Crystal	Space group	Case	Functional	Remark	Result
B<sub>4</sub>CO<sub>4</sub>(110)	I-4	film thickness 12.1 Å	MVS	-	ionization energy 7.35 eV
Cu2ZnGeS2Te2	C2	Se substituting for S, 1 in 8	HISS	-	theoretical largest eigenvalue gap in the neighborhood of the Fermi level 1.337 eV; theoretical energy separation between the highest filled and lowest empty states 1.337 eV
InSb<sub>5</sub>Se<sub>4</sub>Te<sub>5</sub>	-	neutral In-on-Te antisite (site 3 of 5) in a sheet, 30-atom cell, chemical potentials of the pure elements	HSE06	doubtful: it includes the strain energy of another functional's geometry	defect formation energy 1.48 eV
Tl<sub>2</sub>Pb<sub>2</sub>Se<sub>3</sub>(110)	C2/m	film thickness 12.4 Å	r2SCAN	-	E<sub>surf</sub> 0.26 J/m2
Al<sub>2</sub>GaP<sub>2</sub>As(010)	Imm2	film thickness 5.9 Å	r2SCAN	-	E<sub>vac</sub> − E<sub>CBM</sub> 5.01 eV
XA-type Mn<sub>2</sub>CoGa	-	Ru substitutional on Co, substituted fraction x = 1/8	PBEsol	doubtful	a 5.692 Å; ⟨d<sub>NN</sub>⟩ (dopant site, 8-fold coordination) 2.520 Å; relative change in mean atomic volume 1.514 %
HfZr<sub>2</sub>Pd	P4/mmm	neutral Hf self-interstitial, cell size N<sub>atoms</sub> = 32	vdW-DF-cx	-	density of states within about 0.4 eV of the Fermi energy 0.986 states/eV per atom
MgCdSSe	Pmc21	(010) surface, 14.4 Å film	mTASK	-	E<sub>vac</sub> − E<sub>CBM</sub> 2.87 eV
Gd<sub>3</sub>Pd<sub>3</sub>CdSn<sub>2</sub>	Amm2	-	r2SCAN	doubtful: it includes the strain energy of another functional's geometry	alloy formation enthalpy from the P-62m parent compounds GdPdSn and GdPdCd 10.47 meV atom⁻¹
CoCu	R-3m	(11-20) surface, 3.7 Å film	r2SCAN	-	density of states within about 0.2 eV of the Fermi energy 0.508 states/eV per atom; maximum site-projected spin moment 2.072 μB
ordered OsSi<sub>0.75</sub>Ge<sub>0.25</sub>	R3	-	PBEsol	-	lowest photon energy hν with α ≥ 10 μm⁻¹ 0.921 eV; R at 589 nm 47.14 %; index of refraction at 589 nm 4.615; k at 589 nm 1.843; index of refraction at 193 nm 3.324; k at 193 nm 2.758
NbVInC	P-3m1	Mo substitutional on Nb, substituted fraction x = 1/8	HSE06	doubtful: the average over energy may be far from the value at the Fermi level itself, and can even change the other way	density of states within about 0.4 eV of the Fermi energy 0.409 states/eV per atom
Mg4Zn3NiO8	P3m1	-	PBEsol+DMFT	-	max. long-lived d moment (PM state) 1.908 μB; largest instantaneous d-shell moment m<sub>inst</sub> 1.933 μB
La<sub>6</sub>AlSb<sub>2</sub>(10-10)	P-62m	film thickness 22.0 Å	r2SCAN	-	density of states within about 0.2 eV of the Fermi energy 1.312 states/eV per atom
Zr2SiGeO8	I-4m2	-	r2SCAN	-	direction-averaged hole mass m<sub>h</sub> (harmonic mean) 2.672 m_e; G<sub>VRH</sub> 98.01 GPa; VRH Young's modulus 255.9 GPa; elastic modulus C<sub>11</sub> 393.3 GPa; elastic modulus C<sub>12</sub> 76.84 GPa; elastic modulus C<sub>13</sub> 149.6 GPa
Fe2Pt6Ni	Fmmm	-	r2SCAN	-	formation energy from the elements -0.29 eV/atom